{"compound": "MoO2F2* → MoO2F* + F* on Mo(110) precovered with 10.7 O/nm²", "system": "A = 1.12 nm²", "method": "rev-vdW-DF2", "remark": "the layer has a lower arrangement that the search missed; the layer rearranges into a higher form than its reference, and a lower one may exist", "transition-state Mo–F bond length for the bond being broken [angstrom]": 2.00, "TS imaginary mode frequency with a frozen slab (absolute value) [1/cm]": 103, "net QTAIM charge on the adsorbate in the transition state [e]": -1.61, "zero-point energy correction to the forward activation energy [eV]": -0.01}